Simulation summary

crystal, symmetry, system, functional, PBEsol energy above the lower-energy polymorph reported for this attempt [meV per atom]
tetragonal Bi2Pd, -, compare: structure, PBEsol against the same structure, 42
trigonal Th2N2Te, #164, compare: structure, PBEsol against the same structure, 78